When a free-standing 0.4 nm thick (001) film of Pt2Si in I4/mmm (3 atomic layers, both faces Si-terminated) is calculated with r2SCAN (remark: not checked against measurements), the excess energy over the bulk crystal (0 K, surplus atoms referred to diamond Si) is 0.456 eV/atom and the excess energy per nominal surface area (0 K, surplus atoms referred to diamond Si) is 0.94 J/m².
We ran BEEF-vdW on rev-vdW-DF2 geometries on an ordered monolayer of the thiol C11H24OS (R-SH → RS* + ½ H2, R = 11-hydroxyundecyl) on bare Ni(111) (3.85 molecules per nm², 1 per cell) (remark: not checked against measurements) and found that its reaction energy per molecule (from the uncoated surface and the gas, negative if favourable) is -1.73 eV and its work function of the uncoated surface is 5.28 eV.
We ran DD-PBE0 on HSE06 geometries on Zn_Ga-Zn_Ga in wurtzite GaN in P6₃mc, #186 (charge -1, spin 1/2, about Cs symmetry, nucleus: Zn with 4 N at 1.99 to 2.06 Å, part of the defect, 2.06 Å from the atom with the most spin, mean of 2 alike) (remark: the isotropic part lacks core polarization) and found that its isotropic ⁶⁷Zn hyperfine coupling a is -34.6 MHz and its axial ⁶⁷Zn hyperfine coupling b (A∥ = a + 2b) is 6.04 MHz.
When the aqueous cleavage of the Si-Si bond of Si(OH)2-Si on an edge of a ten-atom cage cut from silicon and capped with H, as on a (100) face (a cluster model of silicon) by water (helped by NH3) (3 further explicit waters, etchant at 1 mol/L, associative path) is calculated with ωB97M-V/C-PCM//B3LYP-D4 (remark: this method missed its lab check), the Gibbs energy of the product complex relative to the separated reactants (25 °C) is -62.4 kJ/mol.
When the decomposition of chemisorbed or physisorbed CH₃OH to surface-bound CH₂OH and H on Si/Ti-terminated Ti₅Si₃(0001) is calculated with RPBE//rev-vdW-DF2 (remark: the program warned about an electronic state), the activation barrier from the adsorbed reactant is 0.94 eV and the energy of the transition state relative to the gas-phase reactant is 0.42 eV.
We ran PBEsol on r2SCAN geometries on Be diffusion by exchange with a vacancy in TaN in P6̄m2, #187 (substitutional on the Ta site, paired with V_Ta) (remark: not checked against measurements; a structure wasn't relaxed in its final electronic state) and found that its solute-vacancy binding energy (positive if they attract) is 1.23 eV.
We ran r2SCAN on an O atom (bonded to 1 In and 3 Zn at 2.00 to 2.15 Å) in amorphous In-Zn mixed oxide with a molar In-to-Zn ratio of 1:3 (defect-free quenched configuration #7) (remark: such values missed their lab check; a learned potential made the glass) and found that its quadrupole coupling C_Q of ¹⁷O is 3.44 MHz and its field-gradient asymmetry η is 0.44.
When a Ru monomer at a close-packed step on V(110) is calculated with transition-state theory on PBEsol (remark: the same calculation in r2SCAN+rVV10 missed its lab check on barriers), the rate per path of descending the step by a hop (25 °C) is 1.2e-14 s⁻¹, the rate per path of descending the step by a hop (100 °C) is 2.2e-09 s⁻¹, the rate per path of descending the step by a hop (250 °C) is 0.0022 s⁻¹ and the rate per path of descending the step by a hop (400 °C) is 4.5 s⁻¹.
When threefold-coordinated Ge (three Ge neighbours) with added SH, close to the interface of Al₂O₃ on Ge(001) (interface 2 (lower Ge(001) face in contact with Al₂O₃), 0.5 Å into the Ge) is calculated with HSE06 (remark: one site in one model; the site was built around H, so may be tight; a lower structure may be missing; not checked against measurements), the passivation reaction energy (negative if exothermic) exchanging atoms with orthorhombic S8 and H2 molecules (Fermi level at mid-gap of Ge) is -0.19 eV and the passivation reaction energy (negative if exothermic) from H2S, releasing 1/2 H2 (Fermi level at mid-gap of Ge) is 0.24 eV.
We ran optB86b-vdW on r2SCAN geometries on Be diffusion by exchange with a vacancy in Ti₂CN in I4₁/amd, #141 (ordered compound, not a random alloy, X_Ti–V_Ti pair (X = migrating atom)) (remark: the same calculation in r2SCAN missed its lab check; diffusion in real samples may be far faster) and found that its activation energy of diffusion with equilibrium vacancies (against bulk Ti) is 9.25 eV.
We ran PBEsol ΔSCF on r2SCAN+rVV10 geometries on a C atom (bonded to 3 C) of intact adsorbed Ru(EtCp)2 on clean Cu(100) surface (adsorbate coverage of 0.99 per nm²) (remark: not checked against measurements; partly dissociated, with a bond stretched by over 18%) and found that its core-level C 1s binding-energy shift (relative to C bonded to 3 C and Ru in gaseous Ru(EtCp)2, after adding the adsorbate-free surface's work function) is -0.84 eV.
We ran harmonic transition-state theory on RPBE//rev-vdW-DF2 on the reaction Rh(cyclo[CCHCHCHCH])* → Rh* + cyclo[CCHCHCHCH]* on Si-terminated MnP-type RhSi(011) (axes b < a < c) precovered with 15.2 Si per nm² (A = 1.58 nm²) (remark: the surface itself rearranges; an adsorbed state may be short-lived; the saddle has no imaginary mode on a rigid slab) and found that its log10 of the forward rate constant in s⁻¹ (200 °C) is 0.1, its log10 of the forward rate constant in s⁻¹ (300 °C) is 2.4 and its log10 of the forward rate constant in s⁻¹ (400 °C) is 3.9.
When W_Hf-Lu_Hf in baddeleyite-type HfO₂ (q = 0, S = 1/2, approximately C1 symmetry) is calculated with r2SCAN on HSE06 geometries, the net spin on all the Hf atoms is 0.04 electrons, the net spin on all the Lu atoms is 0.00 electrons, the net spin on all the O atoms is 0.22 electrons and the net spin on all the W atoms is 0.74 electrons.
We ran B2GP-PLYP-D3(BJ)//ωB97X-D3(BJ) on the gas-phase dissociation Co(MeCp)(chd) → Co(MeCp) + chd (chd: 1,3-cyclohexadiene) (remark: not checked against measurements) and found that its bond dissociation energy at 0 K is 3.67 eV.
We ran ωB97M-V/SMD//B3LYP-D4 on the second intermediate in the aqueous cleavage of the Si-N bond of Si(NH2)(OH)2-N(SiH3)2 (a cluster model of silicon nitride) by H3PO4 with H3O⁺ (3 further explicit waters, etchant at 1 mol/L, its parts already together, associative path; at this point: adduct) and found that its Si-N Wiberg bond order (bond to the leaving group) is 0.44, its intrinsic atomic orbital charge on the central Si is 1.85 e and its intrinsic atomic orbital charge on the leaving N is -1.10 e.
When Se_F in alpha-AlF₃ in R3̄c, #167 (dopant-favourable growth limit, (Δμ_Se, Δμ_F) = (0, -4.33) eV with respect to the elements) is calculated with r2SCAN with HSE06 band edges (remark: not checked against measurements), the formation energy with Fermi level at valence band top (charge +1) is -0.77 eV, the formation energy with Fermi level at valence band top (charge 0) is 3.54 eV, the formation energy with Fermi level at valence band top (charge -1) is 10.33 eV and the formation energy with Fermi level in mid gap is 3.54 eV.
When a Ga atom (bonded to 5 O; 3.25 Å from the defect) at interstitial H (charge -1; as H on metal; nearest metals Ga at 1.6 Å, Ga at 1.8 Å, Zn at 2.8 Å, Ga at 3.1 Å and In at 3.2 Å) in amorphous InGaZnO_x (In/Ga/Zn molar ratio 1/4/1) is calculated with HSE06 on r2SCAN geometries (remark: such values missed their lab check; a learned potential made the glass; usually not the lowest form at this charge), the quadrupole coupling C_Q of ⁷¹Ga is 18.0 MHz.
We ran HSE06 on N on C's site with added H near the interface of nitrided SiO2 on the polar faces of 4H-SiC (interface 1, nitrided SiO₂ against the Si face ((0001)) of 4H-SiC, 3.8 Å into the 4H-SiC) (remark: one site in one model; not checked against measurements) and found that its passivation reaction energy (negative if exothermic) exchanging atoms with H2 molecules (Fermi level at mid-gap of 4H-SiC) is 1.77 eV.
We ran r2SCAN+rVV10 on a free-standing (101)-oriented anatase TiO₂ film (I41/amd, 6 cation layers thick) (dopants in the surface cation layer: 1 Hf for Ti in a bare 2×1 cell of 39 Å²) (remark: not checked against measurements; the k-mesh can miss a band edge) and found that its ionisation energy (face near the dopants) is 7.85 eV, its ionisation energy (far face) is 7.70 eV, its electron affinity (face near the dopants) is 5.23 eV, its electron affinity (far face) is 5.08 eV and its calculated band gap (counting any surface states) is 2.6 eV.
We ran RPBE on rescaled r2SCAN geometries on a free-standing 0.5 nm thick (0001) film of Al₃Cu₂ in P3̄m1, #164 (5-atomic-layer slab, Al-terminated on both sides, unrelaxed spacing of 0.95 Å to the subsurface Cu layer) and found that its density of states at the Fermi level is 0.488 states/(eV atom).
When Ag_Zr in monoclinic ZrO₂ (charge 0, spin 1/2, about C1 symmetry, nucleus: Zr with 7 O at 2.08 to 2.18 Å, 2.08 Å from the atom with the most spin) is calculated with DD-PBE0 on HSE06 geometries (remark: a lower, rearranged state exists), the quadrupole coupling eQVzz/h of ⁹¹Zr is -41.2 MHz and the net spin on the atom (in its Voronoi cell) is -0.018 electrons.
When a Ga atom (neighbours O at 1.87, 1.93, 1.96 and 1.96 Å; H at 1.73 Å; nearest metal Ga at 3.03 Å; 1.72 Å from the defect) at interstitial H (charge -1; as H on metal; nearest metals Ga at 1.7 Å, In at 2.3 Å, Ga at 2.9 Å, Ga at 3.2 Å and In at 3.3 Å) in amorphous In-Ga mixed oxide with a molar In-to-Ga ratio of 3:1 is calculated with HSE06 ΔSCF on r2SCAN geometries (remark: not checked against measurements; a learned potential made the glass; usually not the lowest form at this charge; without the cell's charged background, about 0.2 eV higher per unit of positive charge), the core-level Ga 2p binding-energy shift (relative to its element's mean in the defect-free film) is -0.64 eV.
We ran LAK on r2SCAN geometries on orthorhombic MgZnO₂ (Pmc2₁) doped with W at 3.12% of the Mg sites, i.e. 6.6×10²⁰ W per cm³ (ordered alloy, periodic neutral dopants, undoped r2SCAN lattice, site symmetry m, no SOC) (remark: not checked against measurements; another form is close in energy, and other methods may prefer it) and found that its dopant scattering potential for electrons (rms matrix element times cell volume, between states 0.56 Å⁻¹ apart and 0.78 eV from the band edge) is 110 eV Å³.
We ran r2SCAN+rVV10//rev-vdW-DF2 on the reaction Ru(C6H6)(tmm)* → Ru(CH2C(CH)CH2)(C6H6)* + H* on Ru(0001) precovered with 7.5 NH per nm² (1.59 nm² cell, tmm: trimethylenemethane) (remark: the same calculation in rev-vdW-DF2 missed its lab check on clean surfaces' barriers; the layer has a lower arrangement that the search missed) and found that its activation barrier from the adsorbed reactant is 0.82 eV and its energy of the transition state less that on the clean surface, both relative to the gas is 0.94 eV.